First-principles data

Within r²SCAN+rVV10, the reaction BuSH → C4H8* + HS* + H* (in which further bonds part too; BuSH = butanethiol) on bare Si-Co-Si-terminated CoSi₂(111) surface (surface cell area 1.10 nm²) (remark: not checked against measurements; other bonds change too) is found to have a ΔE_rxn (separated reactants → adsorbed products) of -1.47 eV. *Al(CH₃)₃ + *RuCl₂(CO)₃ → *Al(CH₃)₃Cl + *RuCl(CO)₃ on Al-terminated RuAl(100) was studied in harmonic transition-state theory on rev-vdW-DF2 (remark: this method missed its lab check on barriers; an adsorbate has partly split; no saddle, as the path falls straight to the products), where its lg(k_rev/s⁻¹) at 300 °C, site-normalised, unit coverages equals 7.8. Within DFT (r2SCAN), a Zn atom (bonded to 5 O; 3.98 Å from the defect) at an O vacancy holding one H (charge -1; as H on metal; the missing O was bonded to 2 Ga and 1 Zn; nearest metals Zn at 1.6 Å, Ga at 1.8 Å, Zn at 3.0 Å, Ga at 3.2 Å and Zn at 3.3 Å) in amorphous Ga-Zn oxide (Ga:Zn = 1:2) (remark: such values missed their lab check; a learned potential made the glass; metals trap two of the electrons, and in HSE06 such forms are almost never as stable as charge +1) is found to have a ⁶⁷Zn C_Q of 16.4 MHz and a ηQ of 0.34. a t-HfO₂ (110) slab in vacuum (P42/nmc, 6 cation layers) (indexed with a = 3.6 Å, b = 3.6 Å, c = 5.2 Å, coverage of 1 HCl per 26 Å² on each surface) was studied in one-shot HSE06 on r²SCAN+rVV10 orbitals and geometries (remark: not checked against measurements), where its ΔE_bulk of the parent phase relative to the m-phase (P21/c) equals 155.5 meV per cation.